Simulation summary

system with formula CF<sub>2</sub>I<sub>2</sub> | Our DFT code (rVV10) | lattice binding energy: 80.3 kJ/mol | molar vol.: 74.1 cm³/mol
system with formula CClI(CH<sub>3</sub>)(CN) | Our DFT code (PBE-D3) | lattice binding energy: 68.7 kJ/mol | molar vol.: 90.3 cm³/mol
system with formula CH<sub>2</sub>BrI | Quantum ESPRESSO (B86bPBE-XDM) | lattice binding energy: 57.2 kJ/mol | molar vol.: 59.2 cm³/mol | ρ: 3.73 g/cc